DFT results

DFT-PBEsol predicts that PbCsIClBr in Pmmm (+1.5% shear deformation between [010] and [100]) has a mean distance to the closest neighbouring atom of 3.148 angstrom, a shortest center-to-vertex distance in the Cl coordination polyhedron of 2.802 angstrom and a first-shell Cl bond distance (max.) of 2.802 angstrom.
DFT-PBEsol predicts that SnZrSi2O8 in Immm (biaxially strained by -1.5% in the (001) plane) has a hole effective mass (harmonic mean over directions) of 1.540 m_0, an energy difference ΔE with respect to the unstrained lattice of 11.35 meV/atom and an average in-plane stress (σxx + σyy)/2 (tensile > 0) of -11.83 GPa.
r2SCAN+rVV10 gives PtHfS2Se2 in Pm (+1.5% shear deformation between [010] and [100]) (remark: without LO-TO splitting) a highest Γ-point phonon frequency of 332 cm⁻¹.
LDA+U gives TiHfNi2O6 in R3 (biaxially strained by -0.8% in the (0001) plane) a largest atomic spin magnetic moment of 1.694 μB.
DFT (LDA) gives CdCl2-type NiCl2 (biaxially strained by -1.5% in the (0001) plane) a magnetic moment per atom of 0.67 μB/atom.
DFT-PBEsol gives In2PAs in Cm a mean atomic volume of 26.8 A^3/atom.
PET-OMAD-S (machine-learned potential) gives HfTi3O8 in Immm (-0.75% uniaxial strain along [010]) an energy difference ΔE with respect to the unstrained lattice of 0.746 meV/atom and a uniaxial stress (tension positive) of -2.930 GPa.
rSCAN predicts that high quartz (SiO2) has an electron band mass of 0.52 m_0. Measurements on SiO2 (amorphous) find an electron mass of 0.5 m_e (film, tunnelling effective mass, thermally grown thin oxide, Fowler-Nordheim tunnelling).